Q: What does rev-vdW-DF2 on r2SCAN+rVV10 geometries give for Al single atom + V_S(top) + V_S(bottom), nearest pair, in free-standing 1T-TiS2 monolayer (remark: the same calculation in r2SCAN+rVV10 missed its lab check; the empty opening is metastable)?
A: The E_bind at the most favourable binding site, free-atom reference, positive when bound is 3.01 eV, the saddle-point energy for passing through, measured from the free-atom limit is -1.79 eV, the lowest-energy-site energy with respect to an adatom on the pristine monolayer is 0.27 eV and the transition-state energy for passing through the sheet, relative to an adatom on the pristine sheet is 1.49 eV.

Q: What does r2SCAN+rVV10//rev-vdW-DF2 give for NH3 on C6H6-precovered Mo(110) (1.7 C6H6/nm²) (1.75 nm² cell) (remark: the same calculation in rev-vdW-DF2 missed its lab check on clean surfaces)?
A: The E_ads (negative if bound) is -0.91 eV.

Task: estimate the ωB97M-V/C-PCM//B3LYP-D4 result for the reaction of F⁻(aq) with the low-k SiOCH model cluster Si(CH3)2(OH)-OSiH3 that breaks the Si–O bond (3 further explicit waters, etchant at 1 mol/L, associative path) (remark: this method missed its lab check).
Answer: ΔG of the reactant complex vs. separated reactants (25 °C) 26.8 kJ mol⁻¹, free energy of the Si–F bond-forming transition state TS1 relative to the isolated reactants at 25 °C 62.6 kJ mol⁻¹, ΔG_IM relative to the sum of the isolated reactants (adduct intermediate, T = 25 °C) 61.5 kJ mol⁻¹, Gibbs free energy of TS2 (Si–O bond cleavage) relative to the separated reactants at 25 °C 73.6 kJ mol⁻¹ and ΔG(separated reactants → product complex) at 25 °C 35.7 kJ mol⁻¹

Q: What does LAK on r2SCAN+rVV10 geometries give for 2H-WSe2 (P63/mmc) with As on 1% of the Se sites (3.2×10²⁰ cm⁻³) (bulk layered crystal, periodic array of neutral dopants, at the undoped r2SCAN+rVV10 lattice, no spin-orbit coupling) (remark: the same calculation in HSE06 missed its lab check)?
A: The Drude optical mass parallel to c for the rigid valence bands of the undoped host with the same number of holes is 0.886 m_0 and the optical mass for E ⊥ c in the rigid-band model of the undoped crystal at matched hole density is 0.801 m_0.